compound	symmetry	case	method	remark	computed band gap [eV]
Ti$_{3}$S$_{5}$Se	#146	-	HSE06+D3(BJ)	-	0.2
VW2	I4/mmm	+4.5% shear strain between [001] and [110]	r²SCAN	-	0.0
LaTi2Al4	I4/mmm	-	OFR2	-	0.0
W$_{2}$CuAl	#47	-	r2SCAN+SOC	-	0.0
Zn$_{3}$HgSSe$_{2}$Te	#25	-	PBE0	-	2.1
In$_{2}$SnTe	#122	-	PBE0	doubtful: the gap is so narrow that the bands may be crossed or inverted	0.1
Ba$_{3}$SrMg$_{2}$As$_{4}$	#8	-	LDA	-	0.9
BeZnTeSe	#26	-	HSE	-	2.5
SrInBi	#156	-	MVS	-	0.2
SnWMoS$_{6}$	#8	-1% [010] uniaxial strain	DD-PBE0	-	0.6
RuAuZn$_{2}$	#123	-	HSE	-	0.0
HfMoSn$_{2}$S$_{8}$	#12	under 1 GPa	HSE03	-	0.0